DFT results

Compound, Symmetry, System, Theory, Remark, net spin magnetization integrated over the cell [μB], Largest atomic spin magnetic moment [μB]
Be2Li2GeS, "P4mm, no. 99", "neutral antisite beryllium on the germanium sublattice (BeGe), calculated in a cell of 24 atoms", PBE+D3(BJ), "doubtful: the moment doesn't fit the electron count, so bands are partly filled on this k-mesh", 0.666, 0.113
calcite-type gallium orthoborate, "R-3c, no. 167", "nitrogen substitutional on oxygen (NO), 4.17% N doping", DFT-LDA, -, 1, 0.531
ordered Ge0.25Si0.75O2, "P2/m, no. 10", "neutral vacancy on the silicon sublattice (VSi) (site 2 of 2), calculated in a cell of 48 atoms", PW91, "doubtful: the moment doesn't fit the electron count, so bands are partly filled on this k-mesh", 3.052, 0.354
Sc5In2N7, Immm, "Hg substituting for In, 1 in 4", DFT (PBEsol), doubtful, 0.495, 0.053